Simulation summary

HSE06 run on ordered Mg0.5Zn0.5S (space group Pmc2_1, #26) finished: theoretical smallest direct gap = 3.913 eV
r²SCAN+D3(BJ)-ATM run on CdSnSiO5 (space group C2/c) finished: theoretical smallest direct gap = 3.188 eV
DD-r²SCANH run on Rb4HClBr2 (space group P2/m, #10), uniaxial [001] strain of -2% finished: theoretical smallest direct gap = 6.671 eV
HSE06 run on Ga2In2AsSb3 (space group Pmm2, #25), under biaxial strain of -1% in the (100) plane finished: theoretical smallest direct gap = 0.350 eV
DD-RSH-CAM run on CdAg2GeS4 (space group I-4, #82), under biaxial strain of +0.75% in the (001) plane finished: theoretical smallest direct gap = 2.464 eV; vs observed: unstrained CdAg2GeS4 (orthorhombic, Pna2_1, Pna21): band gap = 2.32 eV
HISS run on ZnCu2SiS3Te (space group Cm, #8) finished: theoretical smallest direct gap = 2.463 eV, hole mass (harmonic mean over directions) = 0.688 m_e
HSE06 run on TlCdBiCl6 (space group P312) finished: theoretical smallest direct gap = 4.465 eV
LDA run on TeCl3 (space group Cm), at 6 GPa finished: theoretical smallest direct gap = 2.186 eV